| crystal | case | method | remark | shortest bond length between an O atom of the adsorbate and an Mo atom of the surface [Å] |
|---|---|---|---|---|
| acetylacetone (enol) adsorbed on Mo(110), with half a layer of O in threefold hollows (2×1) | coverage 0.89 per nm², intact | vdW-DF2 | at best metastable, as a reacted form is lower in r2SCAN+rVV10 | 2.36 |